Calculated properties

formula & method & remark & harmonic specific heat at 500 K [kJ/(kg K)] & harmonic specific heat at 600 K [kJ/(kg K)] \\
\hline
non-crystalline Ni–Co–Hf (59 at.% Ni, 26 at.% Co and 15 at.% Hf) & DFT (r2SCAN) & a learned potential made the glass; some cells are partly ordered & 0.317 & 0.319 \\